Computed values

1. ordered In0.5Ga0.5Sb (P3m1, No. 156): LDA (remark: doubtful) c44 20.91 GPa, ν_VRH 0.287, empirically predicted hardness HV 3.728 GPa, polycrystalline longitudinal sound velocity 3.802 km/s, aggregate shear-wave velocity VS 2.077 km/s, Debye temperature from elastic constants 219.4 K